Within r2SCAN with HSE06 band edges, Al_Si in Ca₂Li₄MgN₆Si₂ [C2/m] (remark: further charges may be stable) is found to have a zero-phonon line (ZPL) for electron capture at q = 0 of 3.65 eV, a Franck–Condon relaxation energy on electron trapping by the 0 charge state of 0.78 eV, a mean phonon energy of the q → q − 1 electron-capture transition with q = 0 of 69 meV, a Huang–Rhys factor (lower bound) for electron capture in the 0 charge state of 11.3, a classical NMP barrier (e⁻ capture, initial charge state 0) of 2.65 eV and a luminescence peak if a centre of charge 0 captures an electron radiatively of 2.87 eV. Within DD-RSH-CAM, Ag vacancy in AgCd2GaS4 [I-42m] (remark: further charges may be stable) is found to have a (+/-) defect level above the top of the valence band of 0.61 eV and a (+/-) defect level below the bottom of the conduction band of 2.08 eV. Within r2SCAN+rVV10 with HSE06 band edges, Sn on Sb's site in Sb2S3 [C2/m] (site 4i at 0.25 0 0.68) (remark: further charges may be stable) is found to have a zero-phonon line (ZPL) for electron capture at q = 0 of 1.31 eV, a Franck–Condon relaxation energy on electron trapping by the 0 charge state of 0.50 eV, a mean phonon energy of the q → q − 1 electron-capture transition with q = 0 of 26 meV, a Huang–Rhys factor (lower bound) for electron capture in the 0 charge state of 19.3, a classical NMP barrier (e⁻ capture, initial charge state 0) of 0.33 eV and a luminescence peak if a centre of charge 0 captures an electron radiatively of 0.82 eV. Within HSE06 hybrid DFT, the Ta_Zr-Ge_Zr associate in monoclinic O₂Zr (remark: some electrons of Ge_Zr–Ta_Zr(-2) may be the host's own) is found to have a (-/2-) defect level above the top of the valence band of 4.90 eV and a (-/2-) defect level below the bottom of the conduction band of 0.31 eV. Br_S in IrPS [P2₁3] was studied in r2SCAN with HSE06 band edges (remark: further charges may be stable), where its (+/0) defect level above the top of the valence band equals 2.26 eV and its (+/0) defect level below the bottom of the conduction band equals 0.45 eV. Within r2SCAN meta-GGA, the (001) surface plane of B₂CrMg₂Rh₅ [P4/mbm] (outermost layer half a layer of Mg₂CrB₂, subsurface 5 Rh) is found to have a surface relaxation Δz of the outer Mg atoms (relative to the slab center, outward positive) of -0.11 angstrom, a surface relaxation Δz of the outer Cr atoms (relative to the slab center, outward positive) of 0.08 angstrom and a surface relaxation Δz of the outer B atoms (relative to the slab center, outward positive) of -0.30 angstrom. O vacancy in AgInW2O8 [P2/c] (site 4g at 0.15 0.13 0.62) was studied in r2SCAN with HSE06 band edges (remark: further charges may be stable), where its (2+/+) defect level above the top of the valence band equals 1.93 eV, its (2+/+) defect level below the bottom of the conduction band equals 1.59 eV, its (+/0) defect level above the top of the valence band equals 2.53 eV, its (+/0) defect level below the bottom of the conduction band equals 0.99 eV, its (0/-) defect level above the top of the valence band equals 2.76 eV and its (0/-) defect level below the bottom of the conduction band equals 0.76 eV. The (111) surface plane of MgN₂V [P2/c] (outermost layer MgN2V, subsurface MgN2V) was studied in r2SCAN meta-GGA, where its theoretical surface band gap equals 0.15 eV. The (10-11) surface plane of BaSSeSr [R3m] (outermost layer half a layer of Se, subsurface Ba, from the bulk band edges) was studied in r2SCAN+rVV10, where its conduction band minimum below the vacuum level equals 2.61 eV. The (01-12) surface plane of delafossite AgLuO₂ [R-3m] (outermost layer O, subsurface LuAg) was studied in r2SCAN meta-GGA, where its surface relaxation Δz of the outer O atoms (relative to the slab center, outward positive) equals -0.14 angstrom. The (011) surface plane of AlCo₂Ho₆ [Immm] (outermost layer Al, subsurface Ho) was studied in r2SCAN meta-GGA, where its WF equals 3.42 eV. Within r2SCAN+rVV10, the (110) surface plane of defect chalcopyrite In₂Se₄Zn (outermost layer half a layer of ZnIn, subsurface Se) is found to have a surface relaxation Δz of the outer In atoms (relative to the slab center, outward positive) of -0.30 angstrom and a surface relaxation Δz of the outer Zn atoms (relative to the slab center, outward positive) of -0.97 angstrom. Within r2SCAN meta-GGA, neutral Vac_N in Al₃GaN₄ [Cm] (Wyckoff 2a, (x, y, z) = (0.44, 0, 0.76), N-rich chemical potentials) is found to have a formation energy of 5.19 eV. Within r2SCAN meta-GGA, the (20-1) surface of Y2RhSi2 [C2/m] (ending in Y over YSi) is found to have a WF of 2.83 eV. The (0001) surface plane of Fe₆Ge₂Si [P-62m] (outermost layer Fe₃Ge₂, subsurface Fe₃Si) was studied in r2SCAN meta-GGA, where its WF equals 4.44 eV. Within r2SCAN meta-GGA, the (10-10) surface of CaAgAs [P-62m] (ending in half a plane of CaAgAs over Ag) is found to have a WF of 3.35 eV. Within r2SCAN meta-GGA, the (001) surface plane of Pt₂RhSb [P4/mmm] (outermost layer half a layer of RhSb, subsurface 2 Pt) is found to have a mean in-plane tensile surface stress of 2.9 N/m. The (11-21) surface of ErIrSn [P-62m] (ending in IrSn over Er) was studied in r2SCAN meta-GGA, where its WF equals 4.23 eV. The (101) surface plane of Cu₂GdSi₂ [I4/mmm] (outermost layer Gd, subsurface Cu and, on the other side, outermost layer Cu, subsurface Si) was studied in r2SCAN meta-GGA, where its average surface energy equals 1.73 J/m^2 and its average isotropic surface stress (positive = tensile) equals 0.8 N/m. Within r2SCAN with HSE06 band edges, Hᵢ in zinc blende BeSe [F-43m] (growth conditions giving the lowest defect formation energy) is found to have a formation energy at the VBM for charge state +1 of 1.12 eV and a formation energy at the VBM for charge state -1 of 4.46 eV. Pd/Ti site exchange in MoSi2-type PdTi₂ (charge: 0) was studied in r2SCAN meta-GGA, where its antisite pair formation energy (nearby sites) equals 1.52 eV. The Fᵢ-Vac_Ge associate in diamond-cubic Ge [Fd-3m] was studied in HSE06 hybrid DFT, where its pair binding energy (positive = bound) for Fermi energy at the valence band edge equals 1.71 eV, its pair binding energy (positive = bound) for Fermi energy at mid-gap equals 1.34 eV, its pair binding energy (positive = bound) for Fermi energy at the conduction band edge equals 0.61 eV and its pair binding energy (positive = bound) for neutral defects equals 1.90 eV. The (001) surface plane of Ba₁₀Bi₄O₃ [I4/mmm] (outermost layer Ba₂O, subsurface BaBi) was studied in r2SCAN+rVV10, where its WF equals 2.83 eV. N on Te's site in CdZnTe2 [P-4m2] was studied in HSE06 hybrid DFT, where its (0/-) defect level above the top of the valence band equals 0.06 eV and its (0/-) defect level below the bottom of the conduction band equals 1.76 eV.